{"compound": "amorphous phase of La₂Hf₂O₇", "system": "reaction Hf-O + H2O → Hf-OH + H-O of one molecule with one Hf-O bond, product, at a typical 2.27 Å Hf–O bond, attacked Hf bonded to 6 O, leaving O to 2 Hf and 2 La at 90°, 97° and 171° to the bond", "method": "r²SCAN+rVV10", "remark": "a learned potential made the glass; other bonds change too; the molecule falls apart with no barrier", "partial charge of the attacked hafnium from Bader analysis [e]": 2.56, "Bader charge of the leaving oxygen [e]": -1.38, "Bader charge on the O atom of the molecule [e]": -1.34, "q_Bader(transferred H) [e]": 0.63}
{"compound": "amorphous phase of HfSiO₄", "system": "reaction Hf-O + H2S → Hf-SH + H-O of one molecule with one Hf-O bond, in the product for a single 1.97 Å bond picked because its product lies low, with 6 O on the attacked Hf and 2 Hf on the leaving O at 107° to the bond", "method": "r²SCAN+rVV10", "remark": "a learned potential made the glass; other bonds change too; the attacked bond doesn't fully break", "partial charge of the attacked hafnium from Bader analysis [e]": 2.66, "Bader charge of the leaving oxygen [e]": -1.32, "Bader charge on the S atom of the molecule [e]": -0.60, "q_Bader(transferred H) [e]": 0.67}
{"compound": "amorphous HfAl2O5", "system": "reaction Hf-O + NH3 → Hf-NH2 + H-O of one molecule with one Hf-O bond, at one 2 Å bond picked as typical, with the attacked Hf bonded to 7 O, and the leaving O to 1 Al and 2 Hf at angles of 103° and 121° to the bond, with the molecule beside it, before it reacts", "method": "r²SCAN+rVV10", "remark": "a learned potential made the glass", "partial charge of the attacked hafnium from Bader analysis [e]": 2.60, "Bader charge of the leaving oxygen [e]": -1.42, "Bader charge on the N atom of the molecule [e]": -1.30, "q_Bader(transferred H) [e]": 0.45}